Simulation summary

## interstitial H near the Al$_{2}$O$_{3}$/InAs(001) interface, the InAs being In-terminated, 2.1 Å into the InAs from interface 2, the lower cation-terminated (001) face of InAs against Al2O3, bonded to 1 As at charge +1, bonded to 1 In at charge -1
HISS results
remark: one site in one model; shallow levels aren't counted; includes a wider rearrangement of the stack
stable charge across the gap of InAs: 1 e